Computed values

With r2SCAN, we obtain for γ-copper(I) iodide (-0.75% equibiaxial strain in (111)) a reciprocal of the direction-averaged inverse hole effective mass of 0.489 m_e, a total energy per atom referenced to zero strain of 0.801 meV per atom and an avg. in-plane stress (+ = tension) of -0.589 GPa. Experiment gives unstrained CuI (F-43m) a hole mass of 1.4 m_e (from emission band temperature shift, exciton-electron collision emission).

With r2SCAN, we obtain for Ag2CuSn (space group #25) a density of states N(E) averaged over approximately E_F ± 0.2 eV of 0.253 states/eV per atom.

With LDA, we obtain for ordered Ga0.75Al0.25As (space group #6) (sheared by +4.5% between the [001] and [100] axes) a calculated smallest direct gap of 0.569 eV. As measured, Ga0.75Al0.25As (alloy, F-43m) has a band gap of 1.81 eV (film, 300 K, direct, reflectivity).

Calculations on a two-dimensional (2D) nanosheet of molybdenum diselenide (at the lattice parameters of MoS2) with PBE (remark: without LO-TO splitting) yield a top zone-centre optical mode of 348 1/cm.

Calculations on LiMnNaO3 (space group #43) with PBE+U yield an a-axis lattice constant of 8.849 Å, a unit-cell edge length b of 17.97 Å and a cell parameter along the c axis of 5.942 Å.

Calculations on ordered Sc0.6In0.4N (space group #139) (+1% equibiaxial strain in (001)) with PBE yield a volume per atom of 12.3 Å³/atom.

Calculations on O7SiY2Zr (space group #8) with r2SCAN yield a mean distance d_avg of the 4 nearest atoms from the Zr site of 1.972 Å.

With mBJ, we obtain for MgTe3Zn2 (space group #44) (+1% equibiaxial strain in (001)) an average electron effective mass of 0.19 m_e.